{"compound": "TaPd2Zn", "space_group": "P4/mmm", "method": "HSE", "elastic tensor component C33 [GPa]": 228.6, "elastic tensor component C44 [GPa]": 105.5, "Hill-averaged Poisson ratio": 0.314, "longitudinal sound velocity v_l (polycrystalline) [km/s]": 4.701, "transverse sound velocity v_t of the polycrystalline aggregate [km/s]": 2.448, "Debye temperature from elastic wave velocities [K]": 330.1}
{"compound": "BaLaAu2Sn2", "space_group": "P-3m1", "method": "GGA-PBEsol", "elastic tensor component C33 [GPa]": 57.36, "elastic tensor component C44 [GPa]": 24.32, "directionally averaged bare plasma frequency [eV]": 2.961, "ab-plane unscreened plasma frequency [eV]": 3.084, "intraband plasma frequency ω_p (E ∥ c) [eV]": 2.699, "(ρλ)_avg over directions [10⁻¹⁶ Ω m²]": 27.99}